Simulation summary

When ZrO2:Pb (Pca2₁, 6.25% cation-site substitution, 3.12% of O sites vacant for charge balance) (stress-free, one quasi-random Zr30Pb2O62 cell, single domain, axis 1 the long one and 3 along the polarization as counted from fluorite) is calculated with r²SCAN+rVV10 (remark: not checked against measurements), the piezo coefficient d33 is -2.1 pm/V, the piezo coefficient d31 is -2.8 pm/V, the piezo coefficient d32 is -4.6 pm/V, the piezo coefficient d15 is -3.1 pm/V, the piezo coefficient d24 is 8.0 pm/V and the d33,f (clamped film, along c) is -4.41 pm/V.
When wurtzite AlN co-doped with Be (16.7% of cation sites) and Ge (16.7% of cation sites) (stress-free, one quasi-random Al32Be8Ge8N48 cell, single domain) is calculated with DFT (r2SCAN) (remark: the same calculation in r2SCAN+rVV10 missed its lab check), the piezo coefficient d33 is 3.6 pm/V, the piezo coefficient d31 is -1.4 pm/V, the piezo coefficient d15 is -1.7 pm/V and the d33,f (clamped film, along c) is 2.84 pm/V.